[r2SCAN] amorphous Fe50Sn50 alloy (remark: a learned potential made the glass; the alloy has partly unmixed; this method failed its lab check): phonon thermal conductivity at room temperature = 0.35 W/(m K)
[r2SCAN] amorphous Fe79B13P8 (remark: a learned potential made the glass; this method failed its lab check): phonon thermal conductivity at room temperature = 0.93 W/(m K)
[r2SCAN] amorphous Ni76Si12W12 (remark: a learned potential made the glass; some cells are partly ordered; this method failed its lab check): phonon thermal conductivity at room temperature = 0.82 W/(m K)
[r2SCAN] amorphous Fe88B12 alloy (remark: a learned potential made the glass; this method failed its lab check): phonon thermal conductivity at room temperature = 0.97 W/(m K)
[r2SCAN] amorphous Fe74Si16Ta10 alloy (remark: a learned potential made the glass; this method failed its lab check): phonon thermal conductivity at room temperature = 0.76 W/(m K)
[r2SCAN] amorphous Co84B8Ta4Zr4 alloy (remark: a learned potential made the glass; this method failed its lab check): phonon thermal conductivity at room temperature = 0.84 W/(m K)
[r2SCAN] amorphous Fe62B17Co14Ni7 (remark: a learned potential made the glass; this method failed its lab check): phonon thermal conductivity at room temperature = 0.95 W/(m K)
[r2SCAN] amorphous Co63B19Fe13Cr5 (remark: a learned potential made the glass; this method failed its lab check): phonon thermal conductivity at room temperature = 0.90 W/(m K)
[r2SCAN] amorphous Fe67P18Si10B5 alloy (remark: a learned potential made the glass; this method failed its lab check): phonon thermal conductivity at room temperature = 0.82 W/(m K)
[r2SCAN] amorphous Fe41P22Zr19Co18 alloy (remark: a learned potential made the glass; this method failed its lab check): phonon thermal conductivity at room temperature = 0.67 W/(m K)
[r2SCAN] amorphous Co77P18B5 alloy (remark: a learned potential made the glass; this method failed its lab check): phonon thermal conductivity at room temperature = 0.85 W/(m K)
[r2SCAN] amorphous Fe65Al20B15 alloy (remark: a learned potential made the glass; this method failed its lab check): phonon thermal conductivity at room temperature = 0.84 W/(m K)
[r2SCAN] amorphous Fe72Co15B13 (remark: a learned potential made the glass; this method failed its lab check): phonon thermal conductivity at room temperature = 0.93 W/(m K)
[r2SCAN] amorphous Ni78Hf22 (remark: a learned potential made the glass; some cells are partly ordered; this method failed its lab check): phonon thermal conductivity at room temperature = 0.64 W/(m K)
[r2SCAN] amorphous Fe91Ta9 alloy (remark: a learned potential made the glass; some cells are partly ordered; this method failed its lab check): phonon thermal conductivity at room temperature = 0.74 W/(m K)
[r2SCAN] amorphous Co76P24 alloy (remark: a learned potential made the glass; this method failed its lab check): phonon thermal conductivity at room temperature = 0.83 W/(m K)